Computed values

| formula | space group | method | remark | result |
|---|---|---|---|---|
| cerium actinium fluoride CeAcF6 | P2_1/m | r2SCAN+rVV10 | - | E_form -4.52 eV atom⁻¹ |
| cesium thallium fluoride CsTl4F5 | R-3m | HSE06 | - | calculated E_gap 3.47 eV |
| chromium titanium niobium oxide Cr2Ti3Nb2O13 | P2/m | r2SCAN+U | - | max. atomic moment 2.81 μ_B; saturation magnetic polarisation Js 0.00 T |
| Pd-Zn-Al compound Pd3Zn2Al | P4/mmm | r2SCAN | - | crystallographic density Dx 9.41 g cm⁻³; E_hull (compound itself excluded from the hull) 9 meV atom⁻¹; E_coh per atom 3.84 eV atom⁻¹; density of states at the Fermi level 0.37 per eV per atom |
| rubidium silver fluoride Rb2AgF4 | Cmce | r2SCAN | - | crystallographic density Dx 4.37 g cm⁻³; E_hull (compound itself excluded from the hull) -4 meV atom⁻¹ |
| barium chromium oxide BaCrO2 | P4/mmm | r2SCAN+U+rVV10 | - | volume 15.4 Å^3/atom |
| vanadium antimonide V3Sb2 | C2/m | r2SCAN | - | E_form -0.24 eV atom⁻¹ |
| LaCrOTe | P4/nmm | r2SCAN | - | calculated direct band gap 0.91 eV |
| Fe3Cr5S12 | P3 | r2SCAN | - | volume 17.4 Å^3/atom |
| thallium vanadium iodide Tl6VI8 | Fm-3m | r2SCAN+U+rVV10 | - | magnetic moment 0.00 μ_B/atom |
| barium palladium fluoride BaPdF6 | R-3m | r2SCAN+rVV10 | - | E_form -2.65 eV atom⁻¹ |
| barium aluminum selenide BaAl2Se4 | Cccm | HSE06 | - | magnetic moment 0.00 μ_B/atom |
| sodium manganese nickel arsenide Na3Mn2NiAs3 | P4/nmm | r2SCAN | - | crystallographic density Dx 4.36 g cm⁻³; E_hull (compound itself excluded from the hull) 6 meV atom⁻¹; E_coh per atom 3.14 eV atom⁻¹; density of states at the Fermi level 0.25 per eV per atom |
| calcium copper zinc phosphide Ca2CuZn2P3 | P6_3/mmc | r2SCAN+rVV10 | - | magnetic moment 0.00 μ_B/atom |
| Ba2NiNbO6 | R-3m | PBE+U | the magnetic order is undecided | max. atomic moment 1.74 μ_B; saturation magnetic polarisation Js 0.00 T; energy gain of the FM state over the most stable alternative spin configuration 0.0 meV per magnetic atom |
| Rb-Au compound RbAu5 | P6/mmm | r2SCAN | - | calculated E_gap 0.00 eV |
| yttrium cobalt carbide YCoC | P4_2/mmc | r2SCAN | - | max. atomic moment 1.30 μ_B; spin polarization ratio at the Fermi energy (absolute value) 0.0 % |
| melilite-type MgSr2Ge2O7 | - | GW (G0W0 from r2SCAN) | - | calculated E_gap 6.66 eV |
| calcium cobalt iron oxide CaCoFe2O6 | C2 | r2SCAN | - | calculated E_gap 0.75 eV |
| calcium manganese oxide Ca4Mn3O7 | R-3m | r2SCAN+U | - | volume 12.5 Å^3/atom |
| Lu-Zr-Sn compound LuZrSn | Pnma | r2SCAN | - | E_form -0.54 eV atom⁻¹ |
| YHfO2N | P212121 | HSE06 | - | calculated E_gap 4.46 eV |
| barium gadolinium cobalt oxide Ba3Gd2Co2O10 | P321 | r2SCAN | - | max. atomic moment 6.80 μ_B; saturation magnetic polarisation Js 0.00 T; energy gain of the FM state over the most stable alternative spin configuration -347 meV per magnetic atom |
| sodium bismuth iron sulfide NaBi2FeS5 | P2/m | r2SCAN | - | max. atomic moment 3.33 μ_B; saturation magnetic polarisation Js 0.00 T; spin polarization ratio at the Fermi energy (absolute value) 0.0 %; energy gain of the FM state over the most stable alternative spin configuration -486 meV per magnetic atom |